{"compound": "RbAu3Si", "space_group": "No. 160", "system": "biaxially strained by +1.5% in the (11-20) plane, cell otherwise fixed", "method": "optB88-vdW", "remark": "doubtful: the gap is so narrow that the bands may be crossed or inverted", "calculated electronic band gap [eV]": 0.08}
{"compound": "TiMo2Al9", "space_group": "No. 69", "method": "EAM (force field)", "remark": "doubtful: it relaxed to a cell whose proportions differ from the given one's by over 8%", "volume [A^3/atom]": 17.0}
{"compound": "W2TiSi2C5", "space_group": "No. 160", "system": "uniaxially strained by +3% along [0001], zero transverse strain", "method": "HSE06", "calculated electronic band gap [eV]": 0.00}
{"compound": "ZrSn2SSe5", "space_group": "P3m1", "method": "r²SCAN+rVV10", "volume [A^3/atom]": 25.5}
{"compound": "LaTa2Ge2", "space_group": "No. 139", "method": "MACE-MPA-0 (machine-learned potential)", "isotropic shear modulus μ (Hill approximation) [GPa]": 53.16, "VRH Young's modulus [GPa]": 141.5, "C11 [GPa]": 180.6, "C12 [GPa]": 156.8, "C13 [GPa]": 91.64, "C33 [GPa]": 218.0}
{"compound": "CrCo2Al", "space_group": "Fm-3m", "system": "+2% biaxial strain in the (001) plane, other dimensions held", "method": "PET-OMat-S (machine-learned potential)", "remark": "without LO-TO splitting", "highest phonon wavenumber at q = 0 (without LO–TO splitting) [1/cm]": 330}
{"compound": "Li2PdSb", "space_group": "No. 216", "method": "rev-vdW-DF2", "volume [A^3/atom]": 16.4}
{"compound": "BaCaN4", "space_group": "No. 5", "system": "(001)-plane biaxial strain: -2%", "method": "MS-PBEl", "density of states within about 0.2 eV of the Fermi energy [states/eV per atom]": 0.475}